DFT results

1. monoclinic ZrO2 (P21/c), C on O's site next to Cl on O's site, charge 0, spin 1/2, on the O site with 4 Zr at a mean 2.21 Å and the O site with 3 Zr at a mean 2.09 Å, about C1 symmetry, nucleus: Cl with 3 Zr at 2.43 to 2.58 Å, 1 C at 2.49 Å and 3 O at 2.67 to 2.78 Å, part of the defect, 2.49 Å from the atom with the most spin: PBEsol on HSE06 geometries (remark: this charge is never the stable one; the isotropic part lacks core polarization; in a test radical the isotropic part was over 25% off the all-electron value) isotropic ³⁵Cl hyperfine coupling a 62.0 MHz, axial ³⁵Cl hyperfine coupling b (A∥ = a + 2b) 17.8 MHz
2. cubic Y2O3 (Ia-3), Cl on O's site, charge 0, spin 1/2, about C1 symmetry, nucleus: Cl with 4 Y at 2.53 to 2.75 Å and 1 O at 2.89 Å, part of the defect, 2.64 Å from the atom with the most spin: HSE (remark: the isotropic part lacks core polarization; in a test radical the isotropic part was over 25% off the all-electron value) isotropic ³⁵Cl hyperfine coupling a 11.0 MHz, axial ³⁵Cl hyperfine coupling b (A∥ = a + 2b) 0.57 MHz
3. monoclinic gallium oxide, complex formed by Cl substituting for O and N substituting for O (ClO–NO), charge +1, spin 1/2, on the O site with 3 Ga at a mean 1.91 Å and the O site with 3 Ga at a mean 1.87 Å, about C1 symmetry, nucleus: Cl with 3 Ga at 2.28 to 2.41 Å, part of the defect, 3.15 Å from the atom with the most spin: PBEsol on HSE06 geometries (remark: the isotropic part lacks core polarization; in a test radical the isotropic part was over 25% off the all-electron value) isotropic ³⁵Cl hyperfine coupling a -0.56 MHz, axial ³⁵Cl hyperfine coupling b (A∥ = a + 2b) 1.63 MHz